Calculated properties

RuO$_{3}$(ads) on Ru(0001)
functional: optB88-vdW//rev-vdW-DF2
remark: the same calculation in rev-vdW-DF2 missed its lab check on binding energies
harmonic free energy of adsorption at 10 Pa (200 °C): -3.44 eV
harmonic free energy of adsorption at 10 Pa (300 °C): -3.15 eV
harmonic free energy of adsorption at 10 Pa (400 °C): -2.87 eV

CpH adsorbed on N-terminated ε-TaN(10-11)
functional: RPBE//rev-vdW-DF2
remark: the same calculation in rev-vdW-DF2 missed its lab check on binding energies
harmonic free energy of adsorption at 10 Pa (200 °C): 0.18 eV
harmonic free energy of adsorption at 10 Pa (300 °C): 0.47 eV
harmonic free energy of adsorption at 10 Pa (400 °C): 0.76 eV